With r²SCAN+rVV10, we obtain for the reaction Se-Se + HF → Se-F + H-Se of one molecule with one Se-Se bond in non-crystalline GeSe2 (at one 2.36 Å bond picked as typical, with the attacked Se bonded to 1 Se and 1 Ge, and the leaving Se to 1 Ge and 1 Se at an angle of 98° to the bond, in the product) (remark: a learned potential made the glass; the attacked bond doesn't fully break) a Bader atomic charge Q of the attacked selenium centre of 0.17 e, a leaving Se Bader charge of -0.11 e, a net Bader charge on the reacting molecule's F of -0.69 e and a Bader charge on the transferred H atom of 0.00 e.